First-principles data

Q: What does BLYP give for a (10-10) slab of HfMnSb2 (P-3m1, No. 164) (film thickness 13.7 Å) (remark: doubtful: it includes the strain energy of another functional's geometry)?
A: The surface formation energy is 0.51 J m-2.

Q: What does DFT-HSE06 give for a (110) slab of SnPd4Mg5 (P4/mmm, No. 123) (film thickness 4.4 Å) (remark: doubtful: it includes the strain energy of another functional's geometry)?
A: The surface formation energy is 0.96 J m-2.

Q: What does PET-MAD-S 1.6 (machine-learned potential) give for the (010) surface of Sn2Te5 (C2/m) (4.3 Å film)?
A: The surface formation energy is 0.26 J m-2.

Task: estimate the DFT-r2SCAN result for a (10-10) slab of In3Ca4 (R-3, No. 148) (film thickness 8.3 Å).
Answer: surface formation energy 0.69 J m-2

Task: estimate the HISS result for a (10-10) slab of Mn3Ta2Si (P6_3/mmc, No. 194) (film thickness 12.5 Å) (remark: doubtful: it includes the strain energy of another functional's geometry).
Answer: surface formation energy 2.24 J m-2

Task: estimate the DFT (LDA) result for a (100) slab of IrTiSr (P4/nmm, No. 129) (film thickness 6.4 Å) (remark: doubtful: it includes the strain energy of another functional's geometry).
Answer: surface formation energy 1.53 J m-2

Task: estimate the DFT-HSE06 result for a (11-20) slab of InZnF6 (R-3, No. 148) (film thickness 13.2 Å) (remark: doubtful: it includes the strain energy of another functional's geometry).
Answer: surface formation energy 0.37 J m-2

Task: estimate the DFT-r2SCAN result for a (11-20) slab of B4PAsSb2 (R3m, No. 160) (film thickness 3.5 Å).
Answer: surface formation energy 0.88 J m-2

Q: What does PET-MAD-S 1.6 (machine-learned potential) give for a (101) slab of SnZr2 (I4/mmm, No. 139) (film thickness 13.8 Å)?
A: The surface formation energy is 1.85 J m-2.

Task: estimate the DFT-PBEsol result for a (0001) slab of WV4 (R-3m, No. 166) (film thickness 13.0 Å).
Answer: surface formation energy 3.17 J m-2

Q: What does DFT-PBEsol give for the (100) surface of UCuC2 (P4/nmm) (3.5 Å film)?
A: The surface formation energy is 2.32 J m-2.

Task: estimate the DFT-PBEsol result for a (100) slab of CuRbO2 (Cmcm, No. 63) (film thickness 9.7 Å).
Answer: surface formation energy 0.23 J m-2